Simulation summary

When polar orthorhombic ZrO₂ (space group 29) with a cation-site Ge fraction of 6.25% ((001) film at -1% biaxial strain, one quasi-random Zr30Ge2O64 cell, single domain, axis 1 the long one and 3 along the polarization as counted from fluorite) is calculated with DFT-r2SCAN (remark: not checked against measurements), the elastic constant C11 is 331 GPa, the elastic constant C22 is 381 GPa, the elastic constant C33 is 397 GPa, the elastic constant C23 is 138 GPa, the elastic constant C13 is 101 GPa and the elastic constant C12 is 137 GPa.
We ran DFT-PBEsol on polar orthorhombic HfO₂ containing Ce on 6.25% of the cation sites in a planar arrangement, adjacent cation planes normal to the b axis being filled in turn (stress-free, Hf30Ce2O64 cell, single domain, axis 1 the long one and 3 along the polarization as counted from fluorite) (remark: not checked against measurements) and found that its elastic constant C11 is 378 GPa, its elastic constant C22 is 389 GPa, its elastic constant C33 is 377 GPa, its elastic constant C23 is 132 GPa, its elastic constant C13 is 118 GPa and its elastic constant C12 is 152 GPa.
When polar orthorhombic (Pca21) ZrO₂ with La on 6.25% of the cation sites and compensating vacancies on 1.56% of the O sites ((001) film at -3% biaxial strain, one quasi-random Zr30La2O63 cell, single domain, axis 1 the long one and 3 along the polarization as counted from fluorite) is calculated with r²SCAN+rVV10 (remark: not checked against measurements), the elastic constant C11 is 406 GPa, the elastic constant C22 is 342 GPa, the elastic constant C33 is 381 GPa, the elastic constant C23 is 150 GPa, the elastic constant C13 is 145 GPa and the elastic constant C12 is 186 GPa.
When wurtzite GaN with Lu on 33.3% of the cation sites ((0001) film at +1% biaxial strain, one quasi-random Ga32Lu16N48 cell, single domain) is calculated with DFT-r2SCAN (remark: not checked against measurements), the elastic constant C11 is 251 GPa, the elastic constant C12 is 123 GPa, the elastic constant C13 is 114 GPa, the elastic constant C33 is 209 GPa and the elastic constant C44 is 76 GPa.
When Pca2_1 HfO₂:(La,Sc) with 3.12% La and 3.12% Sc on the cation sublattice and 1.56% charge-compensating V_O on the O sublattice (stress-free, one quasi-random Hf30LaScO63 cell, single domain, axis 1 the long one and 3 along the polarization as counted from fluorite) is calculated with DFT-HSE06 (remark: not checked against measurements), the elastic constant C11 is 360 GPa, the elastic constant C22 is 393 GPa, the elastic constant C33 is 394 GPa, the elastic constant C23 is 124 GPa, the elastic constant C13 is 103 GPa and the elastic constant C12 is 135 GPa.
We ran r²SCAN+rVV10 on wurtzite-type Al₀.₆₇Sc₀.₃₃N with boron substituted on 16.7% of the cation sites ((0001) film at -2% biaxial strain, one quasi-random Al24Sc16B8N48 cell, single domain) (remark: not checked against measurements) and found that its elastic constant C11 is 303 GPa, its elastic constant C12 is 168 GPa, its elastic constant C13 is 128 GPa, its elastic constant C33 is 248 GPa and its elastic constant C44 is 82 GPa.
When Pca2_1 Hf₀.₅Zr₀.₅O₂:(La,Ga) with 6.25% La and 6.25% Ga on the cation sublattice and 3.12% charge-compensating V_O on the O sublattice (stress-free, one quasi-random Hf14Zr14La2Ga2O62 cell, single domain, axis 1 the long one and 3 along the polarization as counted from fluorite) is calculated with DFT-PBEsol (remark: not checked against measurements), the elastic constant C11 is 324 GPa, the elastic constant C22 is 327 GPa, the elastic constant C33 is 341 GPa, the elastic constant C23 is 120 GPa, the elastic constant C13 is 111 GPa and the elastic constant C12 is 131 GPa.
When wurtzite AlN with Mg on 4.17% of the cation sites and Si on 4.17% of the cation sites (stress-free, one quasi-random Al44Mg2Si2N48 cell, single domain) is calculated with DFT-r2SCAN (remark: not checked against measurements), the elastic constant C11 is 399 GPa, the elastic constant C12 is 136 GPa, the elastic constant C13 is 104 GPa, the elastic constant C33 is 377 GPa and the elastic constant C44 is 121 GPa.
We ran r²SCAN+rVV10 on wurtzite-type GaN with iron substituted on 25% of the cation sites (stress-free, one quasi-random Ga36Fe12N48 cell, single domain) (remark: not checked against measurements; the gap is narrow, which makes responses unsure; an electronic state is unsure) and found that its elastic constant C11 is 329 GPa, its elastic constant C12 is 142 GPa, its elastic constant C13 is 115 GPa, its elastic constant C33 is 355 GPa and its elastic constant C44 is 83 GPa.
When wurtzite-type ZnO with magnesium substituted on 16.7% of the cation sites (stress-free, one quasi-random Zn40Mg8O48 cell, single domain) is calculated with DFT-HSE06 (remark: not checked against measurements), the elastic constant C11 is 211 GPa, the elastic constant C12 is 118 GPa, the elastic constant C13 is 102 GPa, the elastic constant C33 is 209 GPa and the elastic constant C44 is 45 GPa.
We ran DFT-PBEsol on wurtzite-type Al₀.₆₇Sc₀.₃₃N with lanthanum substituted on 16.7% of the cation sites (stress-free, one quasi-random Al24Sc16La8N48 cell, single domain) (remark: not checked against measurements) and found that its elastic constant C11 is 197 GPa, its elastic constant C12 is 124 GPa, its elastic constant C13 is 113 GPa, its elastic constant C33 is 179 GPa and its elastic constant C44 is 68 GPa.
When wurtzite AlN with Ti on 4.17% of the cation sites and C on 4.17% of the anion sites (stress-free, one quasi-random Al46Ti2C2N46 cell, single domain) is calculated with DFT-HSE06 (remark: not checked against measurements), the elastic constant C11 is 396 GPa, the elastic constant C12 is 144 GPa, the elastic constant C13 is 112 GPa, the elastic constant C33 is 360 GPa and the elastic constant C44 is 120 GPa.
When wurtzite AlN with Mg on 37.5% of the cation sites and Mo on 12.5% of the cation sites (stress-free, one quasi-random Al24Mg18Mo6N48 cell, single domain) is calculated with DFT-HSE06 (remark: not checked against measurements; an electronic state is unsure), the elastic constant C11 is 264 GPa, the elastic constant C12 is 117 GPa, the elastic constant C13 is 94 GPa, the elastic constant C33 is 155 GPa and the elastic constant C44 is 82 GPa.
When polar orthorhombic (Pca21) Hf0.5Zr0.5O2 with Sn on 6.25% of the cation sites ((111) film at 0% biaxial strain, one quasi-random Hf15Zr15Sn2O64 cell, single domain, axis 1 the long one and 3 along the polarization as counted from fluorite) is calculated with DFT-PBEsol (remark: not checked against measurements), the elastic constant C11 is 347 GPa, the elastic constant C22 is 380 GPa, the elastic constant C33 is 368 GPa, the elastic constant C23 is 123 GPa, the elastic constant C13 is 99 GPa and the elastic constant C12 is 137 GPa.
We ran DFT-HSE06 on wz-ZnO:Li,In with 16.7% Li and 16.7% In as percentages of all cation sites (stress-free, one quasi-random Zn32Li8In8O48 cell, single domain) (remark: not checked against measurements) and found that its elastic constant C11 is 164 GPa, its elastic constant C12 is 90 GPa, its elastic constant C13 is 78 GPa, its elastic constant C33 is 124 GPa and its elastic constant C44 is 39 GPa.
We ran DFT (LDA) on polar orthorhombic (Pca21) ZrO₂ with Bi on 12.5% of the cation sites and compensating vacancies on 3.12% of the O sites (stress-free, one quasi-random Zr28Bi4O62 cell, single domain, axis 1 the long one and 3 along the polarization as counted from fluorite) (remark: not checked against measurements) and found that its elastic constant C11 is 318 GPa, its elastic constant C22 is 325 GPa, its elastic constant C33 is 321 GPa, its elastic constant C23 is 119 GPa, its elastic constant C13 is 115 GPa and its elastic constant C12 is 138 GPa.
When wurtzite-type AlN with scandium substituted on 25% of the cation sites ((0001) film at -2% biaxial strain, one quasi-random Al36Sc12N48 cell, single domain) is calculated with DFT-r2SCAN (remark: not checked against measurements), the elastic constant C11 is 355 GPa, the elastic constant C12 is 165 GPa, the elastic constant C13 is 131 GPa, the elastic constant C33 is 303 GPa and the elastic constant C44 is 94 GPa.
When Pca21-phase ZrO₂ with tin on 3.12% of its cation sites and charge-uncompensated vacancies on 1.56% of its O sites (stress-free, one quasi-random Zr31SnO63 cell, single domain, axis 1 the long one and 3 along the polarization as counted from fluorite) is calculated with DFT-r2SCAN (remark: not checked against measurements), the elastic constant C11 is 335 GPa, the elastic constant C22 is 363 GPa, the elastic constant C33 is 364 GPa, the elastic constant C23 is 119 GPa, the elastic constant C13 is 94 GPa and the elastic constant C12 is 123 GPa.
We ran DFT-r2SCAN on wurtzite-type Al₀.₆₇Sc₀.₃₃N with lanthanum substituted on 8.33% of the cation sites ((0001) film at +2% biaxial strain, one quasi-random Al28Sc16La4N48 cell, single domain) (remark: not checked against measurements) and found that its elastic constant C11 is 239 GPa, its elastic constant C12 is 123 GPa, its elastic constant C13 is 119 GPa, its elastic constant C33 is 180 GPa and its elastic constant C44 is 92 GPa.
We ran DFT-HSE06 on HfO₂:(Al,F) in the polar Pca2₁ phase, 12.5% cation-site Al and 6.25% anion-site F (stress-free, one quasi-random Hf28Al4O60F4 cell, single domain, axis 1 the long one and 3 along the polarization as counted from fluorite) (remark: not checked against measurements; a more distorted form of the stress-free polar phase is lower) and found that its elastic constant C11 is 199 GPa, its elastic constant C22 is 363 GPa, its elastic constant C33 is 355 GPa, its elastic constant C23 is 114 GPa, its elastic constant C13 is 20 GPa and its elastic constant C12 is 82 GPa.
When polar orthorhombic (Pca21) ZrO₂ with Ca on 3.12% of the cation sites and compensating vacancies on 1.56% of the O sites ((001) film at -2% biaxial strain, one quasi-random Zr31CaO63 cell, single domain, axis 1 the long one and 3 along the polarization as counted from fluorite) is calculated with DFT-r2SCAN (remark: not checked against measurements), the elastic constant C11 is 412 GPa, the elastic constant C22 is 380 GPa, the elastic constant C33 is 402 GPa, the elastic constant C23 is 145 GPa, the elastic constant C13 is 132 GPa and the elastic constant C12 is 187 GPa.
We ran r²SCAN+rVV10 on polar orthorhombic HfO₂ (space group 29) with a cation-site Ti fraction of 9.38% (stress-free, one quasi-random Hf29Ti3O64 cell, single domain, axis 1 the long one and 3 along the polarization as counted from fluorite) (remark: not checked against measurements) and found that its elastic constant C11 is 319 GPa, its elastic constant C22 is 396 GPa, its elastic constant C33 is 387 GPa, its elastic constant C23 is 115 GPa, its elastic constant C13 is 74 GPa and its elastic constant C12 is 112 GPa.
When ZrO₂ in the polar orthorhombic Pca2_1 structure with Mo replacing 6.25% of the cations and 3.12% of the cation sites left empty for charge compensation (stress-free, one quasi-random Zr29Mo2O64 cell, single domain, axis 1 the long one and 3 along the polarization as counted from fluorite) is calculated with r²SCAN+rVV10 (remark: not checked against measurements), the elastic constant C11 is 281 GPa, the elastic constant C22 is 330 GPa, the elastic constant C33 is 324 GPa, the elastic constant C23 is 104 GPa, the elastic constant C13 is 76 GPa and the elastic constant C12 is 104 GPa.
We ran r²SCAN+rVV10 on wz-GaN:Zn,W with 12.5% Zn and 4.17% W as percentages of all cation sites (stress-free, one quasi-random Ga40Zn6W2N48 cell, single domain) (remark: not checked against measurements) and found that its elastic constant C11 is 330 GPa, its elastic constant C12 is 133 GPa, its elastic constant C13 is 99 GPa, its elastic constant C33 is 348 GPa and its elastic constant C44 is 85 GPa.